DFT results

compound & system & theory & remark & binding energy of the Cu 2p3/2 photoemission line (zero at the Fermi level, calibrated using one measured line) [eV] & Cu 2p3/2 CLS relative to the substrate component [eV] & Cu 2p3/2 CLS in the initial-state approximation, relative to the substrate peak [eV] & relaxation contribution to the Cu 2p3/2 chemical shift with respect to the substrate peak [eV] \\
\hline
bare Cu(111) & surface Cu atom (bonded to 9 Cu, and to Cl of the adsorbate; 0.2 Å above the adsorbate-free surface's top heavy atom; one of 3 alike) beside intact adsorbed InCl3, coverage 1.14 per nm² & r2SCAN ΔSCF on r2SCAN+rVV10 geometries & its lab check passed, but had no case like this; at best metastable, as a reacted form is lower & 932.46 & -0.34 & -0.43 & 0.09 \\